crystal & space group & case & method & remark & average electron effective mass [m_0] \\
\hline
monoclinic H₄MgCdO₄ & C2/m, no. 12 & nanosheet, 2-layer-thick film & r²SCAN+D4 & - & 0.47 \\
In4TeSeS2 & Pm & sheet, 2 layers & r²SCAN+D4 & - & 0.21 \\
K5NaSb2 & P3m1 & - & DFT-PBEsol & - & 0.10 \\
In2GeSiO7 & Cm & - & DFT-PBE & - & 0.29 \\
rhombohedral Pb₅S₃SeTe & R3m, no. 160 & - & DFT (LDA) & doubtful: the gap is so narrow that the bands may be inverted & 0.11 \\
orthorhombic Cd₂MgTe₂S & Imm2, no. 44 & - & DFT-PBEsol & doubtful: it relaxed to a cell whose proportions differ from the given one's by over 8% & 0.12 \\
orthorhombic Hf₂ZrPb₃O₉ & Amm2, no. 38 & - & optB86b-vdW & - & 0.34 \\
BiSbS3 & Cm & - & rev-vdW-DF2 & - & 0.22 \\
HfZrTiSnS8 & - & sheet & DFT-PBEsol & - & 0.39 \\
3R-MoSSe & - & - & PBE+D3(BJ) & - & 0.60 \\
monoclinic InBN₂ & Cm, no. 8 & - & DFT-PBE & - & 0.18 \\
cubic Na₄H₃F & Pm3̄m, no. 221 & - & PW91 & - & 0.48 \\